Computed values

[r2SCAN] AcNiGe2 [Cmcm], (001) surface, no spin: workfunction = 3.57 eV
[r²SCAN+rVV10] Po2Ra3S3Sc(11-20) slab [P6_3/mcm, hexagonal]: workfunction = 1.95 eV
[r2SCAN] ZrIr5AuAl3 [I4/mmm], (001) surface: workfunction = 4.59 eV
[PBE] gamma-AlTi(1 1 0) slab [P4/mmm, tetragonal]: workfunction = 4.03 eV
[PBE] BaCaSi2(0 0 1) slab [Pmmn, orthorhombic]: workfunction = 1.87 eV
[r²SCAN+rVV10] Ba3MgS3Se2(21-30) slab [P6_3/mcm, hexagonal]: workfunction = 2.77 eV
[r²SCAN+rVV10] ThAuAs [Pnma], (101) surface: workfunction = 4.23 eV
[r2SCAN] Ga2MgY2(1 0 0) slab [P4/mbm, tetragonal]: workfunction = 3.69 eV